Simulation summary

We ran PBEsol on PdUSb2 [P4/nmm] and found that its lattice constant a is 4.304 Å, its lattice constant c is 9.433 Å, its density is 11.17 g/cm³ and its mean distance to the nearest neighbour is 2.910 Å.
We ran WC on GaRh6Nb [P4/mmm] and found that its density of states within about 0.2 eV of the Fermi level is 0.727 states/eV per atom.
We ran r2SCAN on PbAlAg2La [I4mm] (I4mm atomic arrangement with 50% mixed pairs) and found that its formation energy is -0.37 eV per atom.
We ran LDA on HgNa [Pmma] (at 4 GPa, starting from the Cmcm structure) (remark: doubtful: it includes the strain energy of another functional's geometry) and found that its enthalpy relative to the Pmma structure is 4.590 meV/atom.
We ran r²SCAN0 on Mg6SeS2Te3 [P31m] (+1% biaxial strain in the (0001) plane) and found that its calculated band gap is 3.50 eV.
When CuCoBa2N [P4/mmm] is calculated with PBEsol, the density of states within about 0.2 eV of the Fermi level is 0.456 states/eV per atom, the shear modulus (Hill average) is 31.49 GPa, the Young's modulus (Hill average) is 81.18 GPa, the elastic constant C11 is 111.0 GPa, the elastic constant C12 is 25.66 GPa and the elastic constant C13 is 20.24 GPa.
When CeFeSi [P4/nmm] (+1.5% biaxial strain in the (001) plane) is calculated with PBEsol, the magnetic moment is 0.07 μB per atom.
When ScIn2BN4 [R3m] is calculated with PBEsol, the volume is 12.8 Å³ per atom.